Simulation summary

cubic In3S4 [Fd-3m, No. 227], +1% uniaxial deformation along [001], cell otherwise fixed by PBEsol => DOS within ~0.4 eV of EF 0.329 states/eV per atom, ΔE vs. the undeformed cell 0.428 meV atom⁻¹, stress along the uniaxial loading direction (positive for tension) 0.723 GPa
MnFeCo4Ga2 [R3m], +3.6% biaxial strain in the (11-20) plane by PBEsol => DOS within ~0.4 eV of EF 0.649 states/eV per atom, spin polarisation in the vicinity of the Fermi level 18.89 %, maximum spin magnetic moment on a single atom 2.872 μB, ΔE vs. the undeformed cell 33.04 meV atom⁻¹, half-trace of the in-plane stress tensor (compression negative) 12.05 GPa
monoclinic Ag9Cu3Sn4 [Pm, No. 6] by PBEsol => DOS within ~0.4 eV of EF 0.240 states/eV per atom
PbGe10C3 [Imm2] by PBEsol (remark: doubtful) => DOS within ~0.4 eV of EF 0.293 states/eV per atom
cubic Zr4Cu3Ni5Sn4 [P-43m, No. 215] by HSE06 => DOS within ~0.4 eV of EF 0.246 states/eV per atom
monoclinic AgAu7CuSn2 [Cm, No. 8] by PBEsol => DOS within ~0.4 eV of EF 0.319 states/eV per atom
Y7Ni2TeSe [Imm2], +1% uniaxial strain along [001] by optB88-vdW (remark: doubtful: the average over energy may be far from the value at the Fermi level itself, and can even change the other way) => DOS within ~0.4 eV of EF 0.944 states/eV per atom
monoclinic CrWRh10 [Cm, No. 8], constrained to the CrWCo10 lattice by PBEsol => DOS within ~0.4 eV of EF 0.748 states/eV per atom
InAu2Bi [P-1] by r2SCAN => DOS within ~0.4 eV of EF 0.331 states/eV per atom, relative energy E_rel (reference: Pmmn ordering) -0.975 meV atom⁻¹
hexagonal Zr2FeIn3 [P63/mmc, No. 194], constrained to the Zr2FeAl3 lattice by SOGGA11 => DOS within ~0.4 eV of EF 0.864 states/eV per atom, spin polarisation in the vicinity of the Fermi level 4.42 %
tetragonal Mn8Co10NiPd [I4/mmm, No. 139], (001)-plane biaxial strain: -1.2% by PBEsol => DOS within ~0.4 eV of EF 1.133 states/eV per atom, spin polarisation in the vicinity of the Fermi level 27.47 %, maximum spin magnetic moment on a single atom 2.682 μB, ΔE vs. the undeformed cell 2.509 meV atom⁻¹, half-trace of the in-plane stress tensor (compression negative) -2.946 GPa
Zr3Ta5N6 [C2/m] by BEEF-vdW => DOS within ~0.4 eV of EF 0.463 states/eV per atom
VMo3B4 [P-1] by PBEsol => DOS within ~0.4 eV of EF 0.509 states/eV per atom, Hill shear modulus 181.4 GPa, VRH Young's modulus 457.2 GPa, maximum zone-centre phonon frequency ω_max of the modelled cell 765.5 cm^-1, relative energy E_rel (reference: Pm ordering) 5.552 meV atom⁻¹, ν (Hill average) 0.260
La9Co2NiBi3 [P-3m1] by r2SCAN (remark: doubtful: the cells may differ in a second way, such as a distortion that only some of them made, so their differences needn't come from the stated change) => DOS within ~0.4 eV of EF 0.927 states/eV per atom
monoclinic LuCrO4 [C2/c, No. 15] by r2SCAN => DOS within ~0.4 eV of EF 0.240 states/eV per atom, spin polarisation in the vicinity of the Fermi level 99.99 %, maximum spin magnetic moment on a single atom 1.020 μB
monoclinic Cu3Si2GeP6 [C2, No. 5] by r2SCAN => DOS within ~0.4 eV of EF 0.317 states/eV per atom
monoclinic TaNi7 [C2/m, No. 12], FM by PBEsol => DOS within ~0.4 eV of EF 1.427 states/eV per atom, maximum spin magnetic moment on a single atom 0.007 μB
Sc2HfZr3Zn6 [I4mm], +2% biaxial strain in the (001) plane by r²SCAN+SOC => DOS within ~0.4 eV of EF 0.655 states/eV per atom
tetragonal Ag12AuIn3 [P4/mmm, No. 123] by PBEsol => DOS within ~0.4 eV of EF 0.301 states/eV per atom
Cr3Hf2Ta3C8 [P2/m], +3% uniaxial strain along [001] by HISS => DOS within ~0.4 eV of EF 0.149 states/eV per atom, spin polarisation in the vicinity of the Fermi level 32.99 %, maximum spin magnetic moment on a single atom 2.576 μB
trigonal ZrCr2Se8 [P-3m1, No. 164] by r²SCAN+D3(BJ) => DOS within ~0.4 eV of EF 0.549 states/eV per atom
CdHgSe2 [P4/mmm] by r2SCAN => DOS within ~0.4 eV of EF 0.267 states/eV per atom
cubic Rh4Ni3PtGe4 [P-43m, No. 215] by vdW-DF-cx => DOS within ~0.4 eV of EF 0.466 states/eV per atom
monoclinic HfZrTi2Ni4Si4 [Cm, No. 8] by r2SCAN => DOS within ~0.4 eV of EF 0.594 states/eV per atom